Simulation summary

Crystal, System, Method, E − E_anatase [meV per atom]
anatase titania, started as C2/c, PBEsol, 0.000